Calculated properties

Calculations on V_C near the SiO2/4H-SiC(1-100) interface (in 4H-SiC, 2.0 Å from interface 1, site coordinated by 4 Si) with DFT-HSE06 (remark: one site in one model; the defect moves or rebonds away from this site; includes a wider rearrangement of the stack; this method missed its lab check) yield a U_eff (q = +1) of 0.46 eV.